Computed values

Task: estimate the r²SCAN+rVV10 result for a gain peak (mostly the symmetric Si-H stretch of SiH3 bonded to Ge) in the infrared difference spectrum (after less before, reacting groups only, field normal to the surface, 20 cm-1 line width) of the step Si2H6(g) → SiH3* + SiH3* (at the two atoms of one dimer (bare Si and bare Ge)) on otherwise H-covered Si(001)-2×1 (2.4 nm² cell) (remark: not checked against measurements; this method's intensities are noisy on Si and Ge, and weak ones by twofold or more; the product may have lower forms).
Answer: infrared intensity gained (per cell, as that of one line of the same height) 38 km/mol

Task: estimate the r²SCAN+rVV10 result for the reaction O-H* + Hf(MeCp)2Me2 → O-Hf(MeCp)Me2* + MeCpH (Hf(MeCp)2Me2 = dimethylbis(methylcyclopentadienyl)hafnium) on methylated amorphous SiO₂ with 2.8 Si-CH₃/nm² and 1.4 OH/nm² (model of SiOCH) (1.45 nm² periodic slab model) (remark: one patch of a glass that a learned potential made; the slab may have a lower form).
Answer: H-C distance at the transition state (a bond that the reaction forms) 1.37 Å, Hf-O distance at the transition state (a bond that the reaction forms) 2.24 Å, O-H distance at the transition state (a bond that the reaction breaks) 1.26 Å and lower bound on the transition state's imaginary frequency 948 cm-1

Q: What does harmonic transition-state theory on RPBE//rev-vdW-DF2 give for surface decomposition of SiCl₄* to SiCl₃* + Cl* on the Si termination of tetragonal-phase MoSi₂(112)?
A: The log10 of the backward rate constant in s⁻¹ (300 °C, per site at unit coverages) is -9.3 and the log10 of the reaction probability per collision from the gas (300 °C) is -15.4.

Task: estimate the HSE result for an N vacancy near the interface of Si₃N₄ on polar Al₀.₂₅Ga₀.₇₅N surfaces (1.2 Å into the amorphous Si3N4 from interface 1, the metal face, (0001), of Al0.25Ga0.75N against Si3N4, at a site bonded to 1 Ga + 2 Si) (remark: one site in one model; a metastable level; the glass itself may hold the carrier; this method missed its lab check).
Answer: transition level above valence band of Al0.25Ga0.75N (+2/+1) 0.72 eV, transition level below conduction band of Al0.25Ga0.75N (+2/+1) 3.00 eV, transition level above valence band of amorphous Si3N4 (+2/+1) 0.03 eV and transition level below conduction band of amorphous Si3N4 (+2/+1) 4.41 eV